DFT results

Formula & Symmetry & System & Theory & Remark & Result & lab value \\
\hline
ordered BaSe$_{0.75}$Te$_{0.25}$ & Pmmm, No. 47 & on the lattice of Pb4Se3Te & HSE06 & - & computed minimum direct band gap 2.003 eV & - \\
Au$_{3}$Rb$_{2}$CsSb$_{2}$ & R$\bar{3}$m, No. 166 & on the lattice of CsRb2Au3As2 & PBEsol+D3 & - & computed minimum direct band gap 0.994 eV & - \\
K2RuZnC6N6 & Fm-3m & - & r2SCAN & - & computed minimum direct band gap 4.696 eV & - \\
PbBaSO$_{6}$ & P312, No. 149 & - & HISS+SOC & - & computed minimum direct band gap 4.248 eV; G$_{VRH}$ 43.24 GPa; Young's modulus (Voigt–Reuss–Hill average) 114.8 GPa; elastic stiffness c11 233.0 GPa; elastic stiffness c12 135.7 GPa; elastic stiffness c13 53.36 GPa & - \\
Cs$_{6}$OTe$_{2}$ & P$\bar{3}$m1, No. 164 & - & GW (G0W0 from PBEsol) & - & computed minimum direct band gap 2.768 eV & - \\
CdSnPAs & I212121 & +2% biaxial strain in the (100) plane, other dimensions held & HSE06 & - & computed minimum direct band gap 0.527 eV; energy difference ΔE with respect to the unstrained lattice 8.123 meV per atom; ⟨σ$_{∥}$⟩ (tension positive) 2.462 GPa & - \\
AgNaBeSiSe$_{4}$ & I$\bar{4}$, No. 82 & -1.6% uniaxial strain along [110] & HSE06 & - & computed minimum direct band gap 2.715 eV & - \\
ZnCd$_{6}$S$_{7}$ & R3m, No. 160 & - & B3LYP+SOC & - & computed minimum direct band gap 2.401 eV & - \\
CdSiF$_{6}$ & R$\bar{3}$, No. 148 & - & PBEsol & - & computed minimum direct band gap 5.232 eV & - \\
Zn$_{2}$CdMg$_{2}$O$_{5}$ & R3m, No. 160 & - & LDA & - & computed minimum direct band gap 0.617 eV & - \\
GeSiO4 & I-4 & on the lattice of SnSiO4 & HSE12 & - & computed minimum direct band gap 6.747 eV & - \\
Hg$_{2}$ZnSSe$_{2}$ & Cmc2$_{1}$, No. 36 & - & HSE06 & - & computed minimum direct band gap 0.824 eV & - \\
wurtzite CdO & P6$_{3}$mc, No. 186 & - & HISS & - & computed minimum direct band gap 1.881 eV & CdO (Fm-3m): smallest direct gap = 2.26 eV (polycrystal, optical, degenerate n-type, annealed at 900 C, Burstein shifted, photocurrent spectroscopy) \\
Sr$_{3}$Li$_{3}$P$_{2}$Sb & P$\bar{6}$2m, No. 189 & - & vdW-DF2 & - & computed minimum direct band gap 1.272 eV & - \\
AlInAu$_{2}$S$_{2}$Se$_{2}$ & C2, No. 5 & -3% biaxial strain in the (010) plane, other dimensions held & r2SCAN & doubtful: two programs disagree under PBEsol & computed minimum direct band gap 2.321 eV & - \\
rhombohedral WS$_{2}$ & - & +4.5% biaxial strain in the (0001) plane & HSE06+D3(BJ) & - & computed minimum direct band gap 1.740 eV & unstrained WS2 (3R, R3m): smallest direct gap = 2.06 eV (77 K, A exciton transition energy, exciton binding not added) \\